Calculated properties

Crystal & Symmetry & Case & Functional & Remark & Result \\
\hline
alpha′-InAg₃ & - & (111) top surface, current along [10-1], single crystal with fully diffuse surfaces & r2SCAN + a Boltzmann size-effect model & not checked against measurements; its bulk resistivity comes from a calculation that missed its lab check & electrical resistivity as a 5 nm thin film at 295 K 14.5 μΩ-cm; electrical resistivity as a 10 nm thin film at 295 K 10.2 μΩ-cm; electrical resistivity as a 20 nm thin film at 295 K 7.94 μΩ-cm \\
Ga₃Ni₂ & P3̄m1 & (11-20) top surface, current along [0001], single crystal with fully diffuse surfaces & r2SCAN + a Boltzmann size-effect model & not checked against measurements; its bulk resistivity comes from a calculation that missed its lab check & electrical resistivity as a 5 nm thin film at 295 K 19.7 μΩ-cm; electrical resistivity as a 10 nm thin film at 295 K 15.2 μΩ-cm; electrical resistivity as a 20 nm thin film at 295 K 12.4 μΩ-cm \\
SnNb₂C MAX phase & - & averaged over orientations, single crystal with fully diffuse surfaces & r2SCAN + SOC + a Boltzmann size-effect model & not checked against measurements; its bulk resistivity comes from a calculation that missed its lab check & electrical resistivity as a 5 nm thin film at 295 K 33.3 μΩ-cm; electrical resistivity as a 10 nm thin film at 295 K 26.8 μΩ-cm; electrical resistivity as a 20 nm thin film at 295 K 23.4 μΩ-cm; electrical resistivity as a 50 nm thin film at 295 K 21.5 μΩ-cm \\
Co₂YSi₂ & I4/mmm & averaged over orientations, single crystal with fully diffuse surfaces & r2SCAN + SOC + a Boltzmann size-effect model & not checked against measurements; its bulk resistivity comes from a calculation that missed its lab check & electrical resistivity as a 5 nm thin film at 295 K 29.0 μΩ-cm; electrical resistivity as a 10 nm thin film at 295 K 21.6 μΩ-cm; electrical resistivity as a 20 nm thin film at 295 K 17.5 μΩ-cm; electrical resistivity as a 50 nm thin film at 295 K 15.0 μΩ-cm \\
AlV₂C MAX phase & P6₃/mmc & (0001) top surface, current in that plane and perpendicular to [11-20], single crystal with fully diffuse surfaces & r2SCAN + a Boltzmann size-effect model & not checked against measurements; its bulk resistivity comes from a calculation that missed its lab check & electrical resistivity as a 5 nm thin film at 295 K 17.9 μΩ-cm; electrical resistivity as a 10 nm thin film at 295 K 15.8 μΩ-cm; electrical resistivity as a 20 nm thin film at 295 K 14.8 μΩ-cm \\
Cu & - & averaged over orientations, single crystal with fully diffuse surfaces & r2SCAN + a Boltzmann size-effect model & - & electrical resistivity as a 5 nm thin film at 295 K 7.07 μΩ-cm; electrical resistivity as a 10 nm thin film at 295 K 4.60 μΩ-cm; electrical resistivity as a 20 nm thin film at 295 K 3.21 μΩ-cm; electrical resistivity as a 50 nm thin film at 295 K 2.28 μΩ-cm \\
RhMg₂ & I4/mmm & (001) top surface, current in that plane and perpendicular to [100], single crystal with fully diffuse surfaces & r2SCAN + a Boltzmann size-effect model & not checked against measurements; its bulk resistivity comes from a calculation that missed its lab check & electrical resistivity as a 5 nm thin film at 295 K 18.8 μΩ-cm; electrical resistivity as a 10 nm thin film at 295 K 13.7 μΩ-cm; electrical resistivity as a 20 nm thin film at 295 K 10.5 μΩ-cm \\
beta-WB & Cmcm & (110) top surface, current in that plane and perpendicular to [001], single crystal with fully diffuse surfaces & r2SCAN + a Boltzmann size-effect model & not checked against measurements; its bulk resistivity comes from a calculation that missed its lab check & electrical resistivity as a 5 nm thin film at 295 K 20.3 μΩ-cm; electrical resistivity as a 10 nm thin film at 295 K 16.4 μΩ-cm; electrical resistivity as a 20 nm thin film at 295 K 14.5 μΩ-cm \\
AuCu3-type Pd₃Mg & - & averaged over orientations, single crystal with fully diffuse surfaces & PBEsol + a Boltzmann size-effect model & not checked against measurements; its bulk resistivity comes from a calculation that missed its lab check & electrical resistivity as a 5 nm thin film at 295 K 17.8 μΩ-cm; electrical resistivity as a 10 nm thin film at 295 K 13.7 μΩ-cm; electrical resistivity as a 20 nm thin film at 295 K 11.4 μΩ-cm; electrical resistivity as a 50 nm thin film at 295 K 9.90 μΩ-cm \\
AuCu3-type Sn₃Y & Pm3̄m & averaged over orientations, single crystal with fully diffuse surfaces & RPBE + a Boltzmann size-effect model & not checked against measurements; its bulk resistivity comes from a calculation that missed its lab check; the phonons aren't converged & electrical resistivity as a 5 nm thin film at 295 K 35.4 μΩ-cm; electrical resistivity as a 10 nm thin film at 295 K 30.5 μΩ-cm; electrical resistivity as a 20 nm thin film at 295 K 28.2 μΩ-cm; electrical resistivity as a 50 nm thin film at 295 K 26.8 μΩ-cm \\
InCuPt₂ & P4/mmm & (111) top surface, current in that plane and perpendicular to [10-1], single crystal with fully diffuse surfaces & r2SCAN + a Boltzmann size-effect model & not checked against measurements; its bulk resistivity comes from a calculation that missed its lab check & electrical resistivity as a 5 nm thin film at 295 K 24.0 μΩ-cm; electrical resistivity as a 10 nm thin film at 295 K 16.8 μΩ-cm; electrical resistivity as a 20 nm thin film at 295 K 12.6 μΩ-cm \\
V3PN & Cmcm & (100) top surface, current in that plane and perpendicular to [001], single crystal with fully diffuse surfaces & r2SCAN + a Boltzmann size-effect model & not checked against measurements; its bulk resistivity comes from a calculation that missed its lab check; the mean free path is too short for Boltzmann transport to be reliable & electrical resistivity as a 5 nm thin film at 295 K 117 μΩ-cm; electrical resistivity as a 10 nm thin film at 295 K 105 μΩ-cm; electrical resistivity as a 20 nm thin film at 295 K 99.0 μΩ-cm \\